Simulation summary

a-InGaZnO4 (cooling rate 270 K/ps), O atom (bonded to 1 In, 1 Ga and 2 Zn; 3.43 Å from the defect) at interstitial H (charge +1; as a hydroxyl; nearest metals Ga at 2.4 Å, Zn at 2.4 Å, Zn at 2.6 Å, Zn at 2.9 Å and Zn at 3.2 Å) by r²SCAN (remark: not checked against measurements; a learned potential made the glass; without the cell's charged background, about 0.2 eV higher per unit of positive charge; with the core hole its sign may differ) -> initial-state O 1s binding energy relative to the average for oxygen in the defect-free film 0.21 eV, O 1s binding energy shift in the initial-state approximation, relative to the same atom without the defect 0.05 eV